First-principles data

According to PBEsol, Cr4Ga in I4/m has a N(E) within ~0.2 eV of E_F of 0.701 states/eV per atom, a Voigt–Reuss–Hill shear modulus of 124.7 GPa, a Hill Young's modulus E_H of 319.5 GPa, an elastic constant C11 of 406.5 GPa, an elastic constant C12 of 149.1 GPa and an elastic constant C13 of 167.3 GPa.
At the HSE12s level, orthorhombic Pt2RhB in Pmmn, orthorhombic shows a N(E) within ~0.2 eV of E_F of 0.440 states/eV per atom.
At the r2SCAN level, a tetragonal NbTa2TiC4(110) slab in P4mm, tetragonal (d_slab = 4.4 Å) shows a N(E) within ~0.2 eV of E_F of 0.323 states/eV per atom.
According to HSE06, a tetragonal CoRuScP2(100) slab in I-4m2, tetragonal (d_slab = 3.8 Å) (remark: doubtful) has a N(E) within ~0.2 eV of E_F of 0.270 states/eV per atom.
At the PBEsol level, a monoclinic Sn5Se6(010) slab in C2/m, monoclinic (d_slab = 12.3 Å) shows a N(E) within ~0.2 eV of E_F of 0.282 states/eV per atom.
According to r2SCAN, the (10-10) surface of Zr6Al2P in P-62m (6.5 Å film) has a N(E) within ~0.2 eV of E_F of 1.338 states/eV per atom.
According to r2SCAN, tetragonal AgAu4Ni in P4/mmm, tetragonal has a N(E) within ~0.2 eV of E_F of 0.448 states/eV per atom.
At the HSE06 level, LiYbPb in P-6m2 shows a N(E) within ~0.2 eV of E_F of 0.320 states/eV per atom.
According to LDA, Ag2In3 in P4/mbm (remark: doubtful) has a N(E) within ~0.2 eV of E_F of 0.377 states/eV per atom.
At the vdW-DF-C09 level, an orthorhombic GaCr2V2Se8(110) slab in Imm2, orthorhombic (d_slab = 15.1 Å) shows a N(E) within ~0.2 eV of E_F of 0.304 states/eV per atom, a spin polarization near the Fermi level of 90.69 % and a maximum site-projected spin moment of 2.902 Bohr magnetons.
According to HSE06, the (100) surface of TiPtAuCu in I-4m2 (11.7 Å film) (remark: doubtful) has a N(E) within ~0.2 eV of E_F of 0.465 states/eV per atom.
According to SOGGA, an orthorhombic Al2CoY(001) slab in Cmcm, orthorhombic (d_slab = 14.0 Å) has a N(E) within ~0.2 eV of E_F of 0.689 states/eV per atom.
According to BEEF-vdW, tetragonal NiCoIr2 in I-4m2, tetragonal has a N(E) within ~0.2 eV of E_F of 1.238 states/eV per atom and an avg. Fermi velocity v_F of 3.224 10⁵ m/s.
According to HSE06, a (101) slab of Zn2RuTi3 (~9 Å thick ({310} of the parent cubic lattice), outermost Ti replaced by Nb) has a N(E) within ~0.2 eV of E_F of 0.371 states/eV per atom, a spin polarization near the Fermi level of 0.76 % and a maximum site-projected spin moment of 1.308 Bohr magnetons.
At the r2SCAN level, the (11-20) surface of BaLa2Co in P-3m1 (8.1 Å film) shows a N(E) within ~0.2 eV of E_F of 1.160 states/eV per atom.
At the MS-B86bl level, a rhombohedral AuPd2Ba(10-10) slab in R-3m, rhombohedral (d_slab = 8.0 Å) shows a N(E) within ~0.2 eV of E_F of 0.478 states/eV per atom.
At the HSE06 level, an orthorhombic Pt2YCa(010) slab in Amm2, orthorhombic (d_slab = 9.6 Å) shows a N(E) within ~0.2 eV of E_F of 0.452 states/eV per atom.
According to HISS, tetragonal manganese mononitride in I4/m, tetragonal has a N(E) within ~0.2 eV of E_F of 0.089 states/eV per atom.
At the optB88-vdW level, a (100) film of SrScP (about 10 Å thick (on the ordered crystal's own axes), with Sn for the outermost Sc) shows a N(E) within ~0.2 eV of E_F of 0.832 states/eV per atom.
According to r2SCAN, a (001) slab of AlY (with a thickness of about 11 Å) has a N(E) within ~0.2 eV of E_F of 0.758 states/eV per atom.
According to LDA, the (101) surface of MoRh3Zn2 in P4/mmm (10.9 Å film) has a N(E) within ~0.2 eV of E_F of 0.741 states/eV per atom.
According to r2SCAN, a monoclinic Co4Rh2Ir(100) slab in C2/m, monoclinic (d_slab = 12.7 Å) has a N(E) within ~0.2 eV of E_F of 0.960 states/eV per atom, a spin polarization near the Fermi level of -54.30 % and a maximum site-projected spin moment of 2.087 Bohr magnetons.
At the PBEsol level, a (001) slab of Ga2PdBa2 (~11 Å thick, indexed on the ordered crystal's axes, outermost Ga replaced by Cd) shows a N(E) within ~0.2 eV of E_F of 0.852 states/eV per atom.
At the r²SCAN+D3(BJ)-ATM level, a rhombohedral Cu5Ag2(11-20) slab in R-3m, rhombohedral (d_slab = 6.7 Å) (remark: doubtful) shows a N(E) within ~0.2 eV of E_F of 0.317 states/eV per atom.
According to LDA, a tetragonal AuPtFe2(110) slab in P4/mmm, tetragonal (d_slab = 7.6 Å) has a N(E) within ~0.2 eV of E_F of 0.911 states/eV per atom, a spin polarization near the Fermi level of -53.68 % and a maximum site-projected spin moment of 3.003 Bohr magnetons.
According to HSE06, the (311) surface of L12 AuCu3 in Pm-3m (6.7 Å film) has a N(E) within ~0.2 eV of E_F of 0.225 states/eV per atom.
According to TM, a (110) slab of AgPdSr2 (with a thickness of about 13 Å) (remark: doubtful) has a N(E) within ~0.2 eV of E_F of 0.547 states/eV per atom.
According to HSE06, a tetragonal In4Sc4Y5(101) slab in I4/m, tetragonal (d_slab = 8.8 Å) has a N(E) within ~0.2 eV of E_F of 0.822 states/eV per atom.
According to HSE06, a trigonal Cu2Ni3Ru(11-20) slab in P3m1, trigonal (d_slab = 7.6 Å) has a N(E) within ~0.2 eV of E_F of 0.339 states/eV per atom, a spin polarization near the Fermi level of -3.76 % and a maximum site-projected spin moment of 1.054 Bohr magnetons.
According to r2SCAN, an orthorhombic Pt2MoSi2Ge(010) slab in Pmc2_1, orthorhombic (d_slab = 9.3 Å) has a N(E) within ~0.2 eV of E_F of 0.479 states/eV per atom.
At the PBEsol level, tetragonal GaAgAu2Ba in I-4m2, tetragonal shows a N(E) within ~0.2 eV of E_F of 0.393 states/eV per atom, a Voigt–Reuss–Hill shear modulus of 12.22 GPa, a Hill Young's modulus E_H of 34.67 GPa, an elastic constant C11 of 81.12 GPa, an elastic constant C12 of 58.58 GPa and an elastic constant C13 of 69.00 GPa.
According to r2SCAN, a cubic AlW4Se8(001) slab in F-43m, cubic (d_slab = 5.1 Å) has a N(E) within ~0.2 eV of E_F of 0.394 states/eV per atom.